DFT results

HfZr2TiC2N2 (space group C2/m, no. 12) by SOGGA (remark: doubtful: it includes the strain energy of another functional's geometry) => E_mix (ref. HfTi3C2N2 and HfZr3C2N2, both R-3m) 36.08 meV/atom